Computed values

Compound & System & Method & Remark & Quadrupole coupling C_Q of ¹⁷O [MHz] & Field-gradient asymmetry η \\
\hline
amorphous In-Ga-Zn oxide (In:Ga:Zn = 4:2:3) & O atom (bonded to 3 In and 1 Ga; 2.97 Å from the defect) at interstitial H (charge -1; as H on metal; nearest metals In at 1.7 Å, In at 2.4 Å, In at 3.1 Å, Zn at 3.3 Å and Zn at 3.6 Å) & r²SCAN & such values missed their lab check; a learned potential made the glass; usually not the lowest form at this charge; the sign means little, as η is near 1 & 2.11 & 0.97 \\